Crystal  Symmetry  Theory  Result
orthorhombic Mo2NbCuS6  Pnma  r2SCAN+rVV10  density 5.11 g/cm³; energy above competing phases -2 meV/atom; cohesive energy 5.14 eV/atom
monoclinic Al10GaCu3O18  C2/m  an optimally tuned hybrid (PBE-based)  tuned share of exact exchange at short range 26.7 %; spread of the Wannier function that it's tuned on 0.70 Å²